First-principles data

Formula & Symmetry & System & Functional & Remark & Result \\
\hline
Ir3 Mn1 & Pm-3m & Mn_Ir^×, supercell size: 32 atoms & GGA-PBEsol & doubtful & electronic DOS in a window of about ±0.4 eV centered on the Fermi energy 0.929 states/eV per atom; spin polarization near the Fermi level 35.51 %; total spin magnetic moment of the cell 14.27 Bohr magnetons; largest local spin magnetic moment μ_spin 2.500 Bohr magnetons \\
Co1 Fe1 Zr4 & I422 & - & BEEF-vdW & - & electronic DOS in a window of about ±0.4 eV centered on the Fermi energy 1.087 states/eV per atom \\
Cu9 Sb1 Sn2 & C2/m & Zn_Cu (site 1 of 4), 1 in every 36 substituted & r²SCAN+SOC & - & electronic DOS in a window of about ±0.4 eV centered on the Fermi energy 0.272 states/eV per atom \\
As4 Hf3 Sr1 & P63/mmc & - & SG4 & - & electronic DOS in a window of about ±0.4 eV centered on the Fermi energy 0.360 states/eV per atom \\
RhCu4Ag4 & I4/mmm & - & v2-sregTM & - & electronic DOS in a window of about ±0.4 eV centered on the Fermi energy 0.447 states/eV per atom \\
Mg4NiAu2 & R-3m & - & GGA-PBEsol & - & electronic DOS in a window of about ±0.4 eV centered on the Fermi energy 0.368 states/eV per atom \\
CuO & I4/m & - & r²SCAN-L & - & electronic DOS in a window of about ±0.4 eV centered on the Fermi energy 0.556 states/eV per atom \\
In1 Pd2 Ti1 & Fm-3m & - & GGA-PBEsol & - & electronic DOS in a window of about ±0.4 eV centered on the Fermi energy 0.759 states/eV per atom \\
Hf2 N3 Ti2 & P-1 & Hf_Ti^×, supercell size: 35 atoms & r²SCAN+SOC & - & electronic DOS in a window of about ±0.4 eV centered on the Fermi energy 0.402 states/eV per atom \\
Pd2Cu3 & C2/m & - & GGA-PBEsol & - & electronic DOS in a window of about ±0.4 eV centered on the Fermi energy 0.442 states/eV per atom \\
Fe5 Hf1 & F-43m & - & N12 & - & electronic DOS in a window of about ±0.4 eV centered on the Fermi energy 0.962 states/eV per atom; spin polarization near the Fermi level -27.60 %; largest local spin magnetic moment μ_spin 2.746 Bohr magnetons \\
Ca2 Ni3 Pt1 & R-3m & Ti_Ca, 1 in every 8 substituted & HSE & - & electronic DOS in a window of about ±0.4 eV centered on the Fermi energy 0.562 states/eV per atom \\
Ca1 Cu2 O3 & Pmmn & Cl_O (4-fold site), 1 in every 24 substituted & LDA & - & electronic DOS in a window of about ±0.4 eV centered on the Fermi energy 0.264 states/eV per atom \\
Ru4 Ta1 Ti3 & P4/mmm & V_Ta^×, supercell size: 32 atoms & GGA-PBEsol & - & electronic DOS in a window of about ±0.4 eV centered on the Fermi energy 0.303 states/eV per atom \\
Co1 Pt3 Se8 & R-3m & - & SG4 & - & electronic DOS in a window of about ±0.4 eV centered on the Fermi energy 0.408 states/eV per atom \\
Ge1 Pt1 Ta1 & P21/m & - & r²SCAN & - & electronic DOS in a window of about ±0.4 eV centered on the Fermi energy 0.350 states/eV per atom; shear modulus (VRH average) 77.35 GPa; modulus of elasticity (Hill average) 204.9 GPa; Poisson's ratio (Voigt–Reuss–Hill average) 0.324; aggregate compressional wave velocity V_P 4.404 km/s; isotropic aggregate V_S 2.245 km/s \\